Formula & System & Functional & Remark & Bond length N-N [Å] & Bond length N-Ir (to the surface) [Å] & Height above the adsorbate-free surface's top heavy atom [Å] \\
\hline
bare Ir(111) & N atom (bonded to N, and to Ir of the surface) of intact adsorbed N2O, coverage 0.98 per nm² & r2SCAN+rVV10 & at best metastable, as a reacted form is lower & 1.20 & 1.98 & 2.0 \\